Computed values

Crystal, Symmetry, Case, Method, Remark, Result
AuO₂Sb, "P2₁/m, #11", -, MACE-MPA-0 (machine-learned potential), -, K_0 38 GPa
ordered Mg₀.₇₅Zn₀.₂₅Au, "P4/mmm, #123", -, HSE06, -, theoretical bandgap energy 0.00 eV
LiFeHf2O6, R3, -, r²SCAN+rVV10, -, ΔH_f -2.97 eV per atom
CdS₂Sn, "Amm2, #38", -, LDA (VWN), -, theoretical bandgap energy 0.00 eV
As₂F₂O₆Ti, "P3̄m1, #164", -, HSE06+D3, -, theoretical smallest direct gap 4.284 eV
Cs₂F₄RbTl, "P2/m, #10", -, vdW-DF2, -, ΔH_f -2.70 eV per atom
CuAu-ordered GaAlN2, P-4m2, -, RPA@r²SCAN, -, relative total energy (R3m phase taken as zero) -0.78 meV per atom
SrSc2Se4, Fd-3m, -, r²SCAN, -, D_calc 4.044 g/cc; average distance from each atom to its closest neighbor 2.769 angstrom; cell parameter a 11.75 angstrom; average of the 6 shortest interatomic distances from the Sc site 2.748 angstrom
GaPSSe₃, "P1, #1", -, GLLB-SC, -, hole eff. mass (directional harmonic avg.) 0.779 m0
CdMg₂O₅Zn₂, "I4̄m2, #119", -, LDA, -, ΔH_f -1.95 eV per atom
Ag₂La₂SiSn, "P3m1, #156", -, optB88-vdW, doubtful: it includes the strain energy of another functional's geometry, ΔH_f -0.52 eV per atom
As₄Se₃, "R3̄m, #166", under 1.5 GPa, sX-LDA, -, V/N 20.6 Å³ per atom